Computed values

ωB97M-V//ωB97X-D3(BJ) predicts that the gas-phase dissociation MoCl4(NMe2)⁺ → MoCl4⁺ + NMe2 (remark: not checked against measurements) has a D(0 K) of 2.08 eV.

ωB97M-V//ωB97X-D3(BJ) predicts that the fragmentation of gaseous CH$_2$Cl$_2$⁺ to CH$_2$Cl⁺ and a neutral Cl atom (remark: not checked against measurements) has a D(0 K) of 1.06 eV.

ωB97M-V//ωB97X-D3(BJ) predicts that the dissociation of C$_2$F⁻ into CF and C⁻ in the gas phase (parent molecule: fluoroethynyl radical) (remark: not checked against measurements) has a D(0 K) of 7.08 eV.

ωB97M-V//ωB97X-D3(BJ) gives the gas-phase dissociation Co(CO)2(NO)(NCMe)⁻ → Co(CO)2(NCMe) + NO⁻ (NCMe: acetonitrile) (remark: not checked against measurements; spin-contaminated; the ion is at best metastable) a D(0 K) of 1.71 eV.

ωB97M-V//ωB97X-D3(BJ) gives the gas-phase dissociation Te(OH)(OiPr)⁺ → Te(OiPr)⁺ + OH (remark: not checked against measurements) a D(0 K) of 2.97 eV.

ωB97M-V//ωB97X-D3(BJ) gives the Ni(C$_2$H$_4$) + CO⁺ product channel in the gas-phase dissociation of Ni(C$_2$H$_4$)(CO)⁺ (remark: not checked against measurements; unsure, as CCSD(T) disagrees; the double hybrid and the other functionals disagree) a D(0 K) of 9.27 eV.

ωB97M-V//ωB97X-D3(BJ) predicts that the gas-phase dissociation BHMe⁺ → BH⁺ + CH3 (remark: not checked against measurements) has a D(0 K) of 6.46 eV.

ωB97M-V//ωB97X-D3(BJ) gives the gas-phase dissociation SnH3(NMe2)⁺ → SnH3⁺ + NMe2 (remark: not checked against measurements) a D(0 K) of 2.62 eV.

ωB97M-V//ωB97X-D3(BJ) predicts that the gas-phase dissociation GaCl2(dmae)⁻ (rearranged) → GaCl2⁻ + dmae (dmae: 2-dimethylaminoethoxo) (remark: not checked against measurements) has a D(0 K) of 2.07 eV.

ωB97M-V//ωB97X-D3(BJ) gives Ba(OH)⁺ formation via neutral loss of OH from Ba(OH)$_2$⁺ in the gas phase (remark: not checked against measurements) a D(0 K) of 0.87 eV.

ωB97M-V//ωB97X-D3(BJ) predicts that the gas-phase dissociation WOCl4(SMe2)⁺ (in loosely held pieces) → WOCl4⁺ + Me2S (remark: not checked against measurements; DFT may falsely share the charge between the ion's pieces) has a D(0 K) of 2.31 eV.

ωB97M-V//ωB97X-D3(BJ) gives the gas-phase dissociation MoO2Cl2(py)⁻ → MoOCl2(py) + O⁻ (py: pyridine) (remark: not checked against measurements; a ground state's spin is unsure) a D(0 K) of 6.05 eV.